First-principles data

4H-SiC, complex of a C monovacancy and a P atom occupying a C lattice site, 4H polytype, charge +2, spin 1/2, on the quasi-cubic site of C and the quasi-cubic site of C, about C1 symmetry, nucleus: Si with 2 C at 1.87 Å, 1 P at 2.21 Å and 1 Si at 2.63 Å, 3.23 Å from the atom with the most spin by HSE06 (remark: the isotropic part lacks core polarization) -> isotropic ²⁹Si hyperfine coupling a -158 MHz, axial ²⁹Si hyperfine coupling b (A∥ = a + 2b) -15.1 MHz
alpha-Ga2O3, P atom occupying an O lattice site by HSE06 -> distance from the P atom to its nearest neighbour, O (charge +7) 1.52 Å, displacement of the P atom from the lattice site (charge +7) 2.23 Å, distance from the P atom to its nearest neighbour, O (charge +5) 1.53 Å, displacement of the P atom from the lattice site (charge +5) 1.37 Å, distance from the P atom to its nearest neighbour, O (charge +4) 1.60 Å, displacement of the P atom from the lattice site (charge +4) 1.37 Å
hydroxylated hexagonal La2O3(0001), with 10.0 OH per nm², butanethiol adsorbed, 1.20 nm² cell by transition-state theory on ωB97M-V//r2SCAN+rVV10 (remark: not checked against measurements; includes a rearrangement of the surface; the slab has a lower form; the surface has many forms, and lower ones may exist) -> Arrhenius activation energy of molecular desorption (250 °C) 0.66 eV, log10 of the rate constant of molecular desorption in s⁻¹ (150 °C) 9.7, log10 of the rate constant of molecular desorption in s⁻¹ (250 °C) 11.2, log10 of the rate constant of molecular desorption in s⁻¹ (350 °C) 12.2, log10 of the rate constant of molecular desorption in s⁻¹ (450 °C) 12.9
an extra W atom in amorphous Ni60Nb40, relaxed from the largest voids, mean over sites by r2SCAN (remark: a learned potential made the glass) -> Bader charge of W (at rest) 0.02 e, Bader volume of W (at rest) 16.4 Å³, magnetic moment of W (at rest) 0.0 μB, distance from W to its nearest atom (at rest) 2.43 Å
interfacial Ni in the Cu(111)/N-TaN(0001) coincidence interface (N-terminated TaN, WC structure type), solute occupying an Cu site 0.8 Å from the interface plane, one per 0.66 nm², surface cells matched 4:3, rotated by 30°, TaN strained -0.6% and -0.6% by r2SCAN (remark: not checked against measurements; an idealized interface, with no sites tried inside the TaN) -> segregation energy from a substitutional site in bulk Cu (negative if bound) -0.15 eV
alpha-quartz SiO2 [P3221], P on O's site, charge +1, spin 1, about C1 symmetry, nucleus: O with 2 Si at 1.59 to 1.64 Å, 3.09 Å from the atom with the most spin by HSE06 (remark: the ground state is unsure) -> isotropic ¹⁷O hyperfine coupling a -9.48 MHz, axial ¹⁷O hyperfine coupling b (A∥ = a + 2b) -3.64 MHz, quadrupole coupling eQVzz/h of ¹⁷O -5.22 MHz, field-gradient asymmetry η 0.02, net spin on the atom (in its Voronoi cell) 0.047 electrons, net s spin on the atom (in its PAW sphere) 0.002 electrons
Ge(100)-(2×1), with one OH and one H on each dimer, and every OH on the same side of the row, band of the O-H stretch of weakly hydrogen-bonded OH bonded to Ge (2 modes per cell) at the reacting site after the step O-H* + SiMe3(NMe2) → O-SiMe3* + HNMe2, 1.3 nm² cell by rev-vdW-DF2 (remark: the product may have lower forms) -> harmonic wavenumber (intensity-weighted mean) 3492 cm-1
HfVP [Pnma, #62], r2SCAN-relaxed structure, b < a < c by PBEsol + Boltzmann transport with a constant mean free path (remark: not checked against measurements) -> transverse orbital magnetoresistance Δρ/ρ (averaged over three axes, with field times mean free path at 100 T nm) 3.4 %, transverse orbital magnetoresistance Δρ/ρ (averaged over three axes, with field times mean free path at 1000 T nm) 88 %, longitudinal orbital magnetoresistance Δρ/ρ (averaged over three axes, with field times mean free path at 100 T nm) 1.4 %, longitudinal orbital magnetoresistance Δρ/ρ (averaged over three axes, with field times mean free path at 1000 T nm) 26 %
conversion of molecularly adsorbed O2 to 2 surface-bound O atoms on Si-terminated MoSi2(112) (tetragonal phase, preadsorbed O areal density 12.1 nm⁻²), surface cell area 1.24 nm² by harmonic transition-state theory on optB88-vdW//rev-vdW-DF2 (remark: the same calculation in rev-vdW-DF2 missed its lab check on clean surfaces' barriers; the surface itself rearranges; it may split as it lands; the layer has a lower arrangement that the search missed; the layer rearranges into a higher form than its reference, and a lower one may exist; may include a further rebuilding of the surface; the path may rise further; only an estimate, as no saddle converged) -> log10 of the forward rate constant in s⁻¹ (200 °C) 3.7, log10 of the forward rate constant in s⁻¹ (300 °C) 5.3, log10 of the forward rate constant in s⁻¹ (400 °C) 6.5
free-standing rutile (P42/mnm) TiO2(100) slab with 6 cation layers, -2% in-plane biaxial strain, unpassivated by r2SCAN+rVV10 (remark: not checked against measurements) -> spacing between cation layers 1 and 2 (counted from the surface, mean of both faces) 2.267 Å, spacing between cation layers 2 and 3 (counted from the surface, mean of both faces) 2.401 Å, spacing between cation layers 3 and 4 (counted from the surface, mean of both faces) 2.316 Å
low-density a-InGaZnO4 (ρ = 4.75 g/cm³), O atom (bonded to 4 Zn; 3.63 Å from the defect) at an O vacancy holding one H (charge +1; as H on metal; the missing O was bonded to 1 In and 2 Ga; nearest metals In at 2.0 Å, Ga at 2.7 Å, Ga at 2.9 Å, Zn at 3.2 Å and Zn at 3.3 Å) by r2SCAN (remark: not checked against measurements; a learned potential made the glass; includes a lasting rearrangement of the glass; without the cell's charged background, about 0.2 eV higher per unit of positive charge; with the core hole its sign may differ) -> initial-state O 1s binding-energy shift (relative to its element's mean in the defect-free film) 0.05 eV, initial-state O 1s binding-energy shift (relative to the same atom without the defect) 0.11 eV
non-crystalline Si3N4 functionalized with NH2 at 4.3 groups/nm² and NH at 4.3 groups/nm², F atom (bonded to Hf; accepting an H bond from N; F-Hf 1.98 Å; one of 3 alike) of intact adsorbed HfF4, coverage = 0.86/nm2 by r2SCAN+rVV10 (remark: one small patch, and a learned potential made the glass; the surface is metastable, as it has a lower form) -> hydrogen-bond length from H to its acceptor (accepted from N) 1.90 Å, height above the adsorbate-free surface's top heavy atom 0.2 Å
isolated system of one neutral carbon atom and one neutral lead atom, lowest state found, impact parameter b = 0, vs. Ecm by scalar-relativistic MP2 (remark: not checked against measurements) -> distance of closest approach (at 300 eV) 0.677 Å, distance of closest approach (at 1000 eV) 0.4648 Å, distance of closest approach (at 3000 eV) 0.3072 Å
HfCl4 adsorbed on GaN(10-10) with one NH2 on each top Ga and one H on each top N, adsorbed without dissociation, 1.01/nm² by RPBE-D3//r2SCAN+rVV10 (remark: not checked against measurements) -> adsorption energy (negative if bound) -2.18 eV
dissociation of an isolated AlH3(NH3) molecule into AlH2(NH3) and H⁻ upon capture of a free electron by PBE0-D3(BJ)//ωB97X-D3(BJ) (remark: not checked against measurements) -> thermochemical threshold energy at 0 K 2.94 eV
isolated system of one neutral aluminum atom and one neutral chlorine atom, lowest-energy spin-unrestricted solution found by scalar-relativistic LDA (remark: unlike r2SCAN's) -> net number of unpaired spins (0.6 Å apart) 0.00
gaseous SiMe(OMe), name: methoxo(methyl)silicon by B2GP-PLYP-D3(BJ)//ωB97X-D3(BJ) (remark: not checked against measurements; more diffuse functions might bind the anion more; the ion is at best metastable) -> adiabatic electron affinity 0.06 eV, anion vertical detachment energy 0.22 eV
the reaction SiH3Cl* → SiH2Cl* + H* on Si-terminated ZrSi2(021) (axes c < a < b) by harmonic transition-state theory on rev-vdW-DF2 (remark: this method missed its lab check on barriers; DFT didn't follow the whole path) -> log10 of the forward rate constant in s⁻¹ (200 °C) 9.9, log10 of the forward rate constant in s⁻¹ (300 °C) 10.3, log10 of the forward rate constant in s⁻¹ (400 °C) 10.6, log10 of the backward rate constant in s⁻¹ (300 °C, per site at unit coverages) 0.0, log10 of the reaction probability per collision from the gas (300 °C) -1.5
the reaction CCHCHC(C)CHC* → CCHCHCCHC* + C* on Rh(111) by RPBE//rev-vdW-DF2 (remark: not checked against measurements) -> reaction energy (each species adsorbed separately) 0.36 eV
corundum (Al2O3), Ta atom occupying an Al lattice site, +2 charge state, 1 × 10²⁰ defects per cm³, excluding scattering by free carriers, isotropic average by PBEsol (partly with r2SCAN force constants) + T-matrix and Boltzmann transport (remark: the same calculation in r2SCAN missed its lab check on dopants that give free carriers; the defect's scattering is probably a little low; may not be converged in the phonon mesh) -> lattice thermal conductivity at 200 K 35.5 W/(m K), lattice thermal conductivity at 400 K 18.3 W/(m K), lattice thermal conductivity at 600 K 12.9 W/(m K)
Au(111) substrate with a pseudomorphic Cu coating by r2SCAN+rVV10 (remark: this method missed its lab check on wetting) -> energy per atom to add monolayer 1 from the unstrained bulk metal (negative if it wets) 0.49 eV, energy per atom to add monolayer 2 from the unstrained bulk metal 0.17 eV, energy per atom to add monolayer 3 from the unstrained bulk metal 0.25 eV, change in surface energy from the first monolayer, against the bulk metal 1.08 J/m², binding energy per atom of the first monolayer against free atoms (positive if bound) 3.65 eV, energy per atom to bury the first monolayer under the substrate's top layer -0.53 eV
Sc2Ir [Fd-3m, #227], r2SCAN-relaxed structure by r2SCAN -> ballistic conductance per area (across the (001) plane) 0.245 ×10¹⁵ S/m², ballistic conductance per area (across the (110) plane) 0.253 ×10¹⁵ S/m², ballistic conductance per area (across the (111) plane) 0.254 ×10¹⁵ S/m²
a-InGaZnO (In:Ga:Zn = 2:1:1), non-defective cell, melt-quench realization 5 by LAK ΔSCF on r2SCAN geometries (remark: such values missed their lab check; a learned potential made the glass) -> change in the mean binding-energy difference O 1s less In 3d (relative to crystalline In2O3) 0.05 eV, change in the mean binding-energy difference O 1s less Ga 2p (relative to crystalline β-Ga2O3) -0.24 eV, change in the mean binding-energy difference O 1s less Zn 2p (relative to crystalline ZnO) -0.21 eV
HfO2(-111) (monoclinic, fluorinated surface, 18.3 F/nm²), ligand transfer F* + AlH(CH3)2 → H* + AlF(CH3)2, which hands H to a top Hf atom (originally bonded to 5 F and 3 O), 1.31 nm² surface cell by HSE06-D3(BJ)//r2SCAN+rVV10 (remark: r2SCAN+rVV10 missed its lab check on barriers; a lower path may exist; other bonds change too; the starting site has a lower form; the surface is metastable, as it has a lower form) -> activation barrier (from the adsorbed state) 1.08 eV, transition-state energy (relative to the separated reactants) -0.80 eV, reverse barrier (from the adsorbed products) 1.78 eV, overall barrier (largest rise from any state to a later one, desorption included) 2.41 eV
H-terminated Si(100)-(2×1) (one H per dimer atom), band of the antisymmetric C-H stretch of CH3 bonded to N (the higher in wavenumber of 2 such; 3 modes per cell) at the reacting site after the step Si-H* + HfCp(NMe2)3 → Si-Hf(C5H5)(NMe2)2* + HNMe2, cell area 1.2 nm² by PBEsol (remark: the product may have lower forms) -> mean length of the stretching bonds 1.105 Å
gas-phase DEA channel MoF2(NH2) + e⁻ → MoF2 + NH2⁻ by ωB97M-V//ωB97X-D3(BJ) (remark: not checked against measurements) -> thermochemical threshold energy at 0 K 3.08 eV
interstitial N2 molecule in amorphous In-Ga-Zn oxide (In:Ga:Zn = 2:1:3), site adjoining a void, optimized at q = 0 to molecular N2, one N with no M–N bond, the other with a 2.48 Å bond to Zn, εF at the CBM, chemical potential from N2 gas by DD-PBE0 (remark: a learned potential made the glass; not checked against measurements; without dispersion; one site in one model) -> formation energy (charge 0) 1.58 eV
Ru(0001) with one hcp-bound O atom per four top-layer Ru atoms (2×2 periodicity), O atom (bonded to Mo, and to 2 Ru of the surface) of intact adsorbed MoO2Cl2, coverage = 0.99/nm2 by PBEsol ΔSCF on r2SCAN+rVV10 geometries (remark: not checked against measurements; at best metastable, as a reacted form is lower) -> core-level O 1s binding-energy shift (relative to O bonded to Mo in gaseous MoO2Cl2, after adding the adsorbate-free surface's work function) -3.03 eV
the reaction SiH2F2* → SiH2F* + F* on Co/Si-terminated CoSi(100) by harmonic transition-state theory on optB88-vdW//rev-vdW-DF2 (remark: the same calculation in rev-vdW-DF2 missed its lab check on barriers; it probably has a faster way to split) -> log10 of the forward rate constant in s⁻¹ (200 °C) 6.8, log10 of the forward rate constant in s⁻¹ (300 °C) 7.7, log10 of the forward rate constant in s⁻¹ (400 °C) 8.4, log10 of the backward rate constant in s⁻¹ (300 °C, per site at unit coverages) 9.8, log10 of the reaction probability per collision from the gas (300 °C) 0.0
reaction Al(C2H5)(acac)* → Al(acac)* + C2H5* on Al/Rh-terminated RhAl(110), acac: acetylacetonate by optB88-vdW//rev-vdW-DF2 (remark: the same calculation in rev-vdW-DF2 missed its lab check) -> activation barrier from the adsorbed reactant 0.83 eV
perovskite SrTiO3:Zr (1 Zr_Ti per 4 f.u.), stress-free, space group P1, pseudocubic axes a ≤ b ≤ c, single domain at 0 K and fixed strain by LDA (remark: the same calculation in r2SCAN+rVV10 missed its lab check; the cell is polar, so this may be a frozen ferroelectric's response; omits the quantum motion that keeps real SrTiO3 non-polar) -> mean static permittivity 195, static permittivity along a 339, static permittivity along b 190, static permittivity along c 54.8
non-crystalline Ga-Zn oxide of metal composition Ga:Zn = 1:1, Ga atom (bonded to 4 O; 3.06 Å from the defect) at interstitial H (charge -1; as a hydroxyl; nearest metals Ga at 2.4 Å, Zn at 2.4 Å, Ga at 2.7 Å, Ga at 2.8 Å and Ga at 2.8 Å) by r2SCAN (remark: such values missed their lab check; a learned potential made the glass; metals trap two of the electrons, and in HSE06 such forms are almost never as stable as charge +1; includes a lasting rearrangement of the glass) -> quadrupole coupling C_Q of ⁷¹Ga 15.8 MHz, field-gradient asymmetry η 0.52